Calculated properties

Q: What does ωB97X-D3(BJ) give for the reactant complex of the gas-phase ligand exchange Ir(Me-amd)(CO)2 + SiH2Cl2 → IrCl(CO)2 + SiH2ClN(C(CH3)(NCH3))(CH3) (singlet; Me-amd: N,N'-dimethylacetamidinate)?
A: The Ir–N separation for the bond that undergoes scission in the reaction is 2.08 angstrom, the bond order (Mayer) of the Ir–N bond broken on going from reactants to products is 0.99, the Si–Cl separation for the bond that undergoes scission in the reaction is 2.06 angstrom, the bond order (Mayer) of the Si–Cl bond broken on going from reactants to products is 1.11, the d(Ir–Cl) for the bond formed by the reaction is 4.93 angstrom and the Mayer bond order of the new Ir–Cl bond made by the reaction is 0.00.